Computed values

WSSe, 2D form | PW91 (remark: doubtful) | electron affinity: 3.9 eV
ordered HgSe$_{0.8}$Te$_{0.2}$ (I$\bar{4}$m2), (100) surface, 8.8 Å film | hybrid DFT (HSE06) | calculated smallest direct gap: 1.160 eV